- AgCd [#221], biaxially strained by +2.25% in the (001) plane: SCAN DOS near EF (about ±0.2 eV) 0.244 states/eV per atom, average Fermi velocity 15.82 10⁵ m/s, average in-plane normal stress (+ tensile, − compressive) -0.673 GPa
- WNi4 [#87], uniaxially strained by +2.4% along [110]: DFT-r2SCAN DOS near EF (about ±0.2 eV) 0.847 states/eV per atom, energy relative to the unstrained structure 4.398 meV/atom, uniaxial tensile stress (negative in compression) 5.406 GPa
- Hf3In2 [#166]: rSCAN DOS near EF (about ±0.2 eV) 0.896 states/eV per atom
- antiperovskite Sc3InN [Pm-3m]: DFT (LDA) DOS near EF (about ±0.2 eV) 0.439 states/eV per atom
- layered perovskite Sr2MoO4 [I4/mmm], +2% uniaxial strain along [001]: DFT (LDA) DOS near EF (about ±0.2 eV) 0.324 states/eV per atom
- PtAgCuAl [Pmmm], +2.25% shear strain between [010] and [100]: WC DOS near EF (about ±0.2 eV) 0.377 states/eV per atom, average Fermi velocity 6.983 10⁵ m/s
- Ta6ZrRu [I4/mmm]: WC DOS near EF (about ±0.2 eV) 0.975 states/eV per atom
- MgCd2Hg2Se5 [C2/m]: DFT-PBEsol DOS near EF (about ±0.2 eV) 0.348 states/eV per atom
- CrPd2Ag [#123]: OFR2 DOS near EF (about ±0.2 eV) 0.701 states/eV per atom, average Fermi velocity 3.719 10⁵ m/s, spin polarisation near the Fermi level 64.39 %, largest local spin magnetic moment μ_spin 3.420 μB
- TiRu2Ni [#123]: rMS-RPBEl DOS near EF (about ±0.2 eV) 0.957 states/eV per atom, average Fermi velocity 4.032 10⁵ m/s
- VRuCoNi [Pmmm]: DFT (LDA) DOS near EF (about ±0.2 eV) 1.072 states/eV per atom, average Fermi velocity 2.555 10⁵ m/s, spin polarisation near the Fermi level 4.59 %, largest local spin magnetic moment μ_spin 0.340 μB
- Ta5V4Co [#123]: DFT-r2SCAN DOS near EF (about ±0.2 eV) 1.238 states/eV per atom
- Pd2Pt2Al [I4/mmm], +2% uniaxial strain along [100]: DFT-r2SCAN DOS near EF (about ±0.2 eV) 0.935 states/eV per atom, energy relative to the unstrained structure 2.225 meV/atom, uniaxial tensile stress (negative in compression) 2.190 GPa
- Re2VS4Te2 [P3m1]: optPBE-vdW DOS near EF (about ±0.2 eV) 0.665 states/eV per atom, spin polarisation near the Fermi level -10.28 %, largest local spin magnetic moment μ_spin 0.748 μB
- LiCdBi [#63]: DFT (LDA) DOS near EF (about ±0.2 eV) 0.412 states/eV per atom
- MnRh4CuGa2 [#123]: DFT (LDA) DOS near EF (about ±0.2 eV) 0.741 states/eV per atom, spin polarisation near the Fermi level 57.28 %, largest local spin magnetic moment μ_spin 3.025 μB
- V5Nb3 [#123], lattice parameters set to V5Mo3 values: DFT (LDA) DOS near EF (about ±0.2 eV) 1.534 states/eV per atom
- Zn7Cu [#69], biaxially strained by -1.5% in the (010) plane: DFT-r2SCAN (remark: doubtful: the k-mesh, or the interpolation on it, may be too coarse) DOS near EF (about ±0.2 eV) 0.286 states/eV per atom
- V4N [#221], biaxially strained by +1% in the (110) plane: DFT (LDA) DOS near EF (about ±0.2 eV) 1.161 states/eV per atom, energy relative to the unstrained structure -0.497 meV/atom, average in-plane normal stress (+ tensile, − compressive) -0.475 GPa
- Ta4IrZn3 [#47]: DFT-PBEsol DOS near EF (about ±0.2 eV) 0.509 states/eV per atom, G_Hill 75.33 GPa, VRH Young's modulus 200.6 GPa, Poisson's ratio (Voigt–Reuss–Hill average) 0.332, isotropic aggregate VP 4.483 km/s, aggregate shear-wave velocity VS 2.250 km/s
- W3Pb [#223]: r2SCAN+rVV10 DOS near EF (about ±0.2 eV) 0.552 states/eV per atom
- TaRhCu2Ni2 [#44]: DFT-PBEsol DOS near EF (about ±0.2 eV) 0.670 states/eV per atom, G_Hill 108.2 GPa, VRH Young's modulus 282.1 GPa, Poisson's ratio (Voigt–Reuss–Hill average) 0.304, isotropic aggregate VP 5.640 km/s, aggregate shear-wave velocity VS 2.993 km/s
- Mo3Pt5 [#25], uniaxially strained by +1.2% along [100]: DFT-r2SCAN DOS near EF (about ±0.2 eV) 0.823 states/eV per atom, energy relative to the unstrained structure 1.472 meV/atom, uniaxial tensile stress (negative in compression) 2.582 GPa
- IrCu5 [#123]: DFT-HSE06 DOS near EF (about ±0.2 eV) 0.416 states/eV per atom
- Gd2BiO2 [#139]: HSE12s DOS near EF (about ±0.2 eV) 0.108 states/eV per atom, spin polarisation near the Fermi level -1.75 %, largest local spin magnetic moment μ_spin 6.956 μB
- CrFe4Rh [#216], ε_biax = +2.25% in the (001) plane, all other strains zero: DFT-r2SCAN DOS near EF (about ±0.2 eV) 0.988 states/eV per atom, spin polarisation near the Fermi level 53.35 %, largest local spin magnetic moment μ_spin 3.283 μB
- BaLa2O2 [I4/mmm]: AM05 (remark: doubtful: it relaxed to a cell whose proportions differ from the given one's by over 8%) DOS near EF (about ±0.2 eV) 1.176 states/eV per atom
- Y3Ru2Zn4 [#12]: DFT (LDA) DOS near EF (about ±0.2 eV) 0.599 states/eV per atom
- LaZn3Al [I4mm], +1.6% uniaxial strain along [110]: DFT (LDA) DOS near EF (about ±0.2 eV) 0.445 states/eV per atom, energy relative to the unstrained structure 1.397 meV/atom, uniaxial tensile stress (negative in compression) 1.487 GPa
- Ta3Mo5 [Imm2]: DFT-PBEsol DOS near EF (about ±0.2 eV) 0.487 states/eV per atom
- Pb2ZnSnTe4 [#123], at p = 1.5 GPa: SOGGA DOS near EF (about ±0.2 eV) 0.218 states/eV per atom
- Co5Cu [P2/m], +3% biaxial strain in the (010) plane, other dimensions held: TPSS DOS near EF (about ±0.2 eV) 1.007 states/eV per atom, spin polarisation near the Fermi level -69.55 %, largest local spin magnetic moment μ_spin 1.723 μB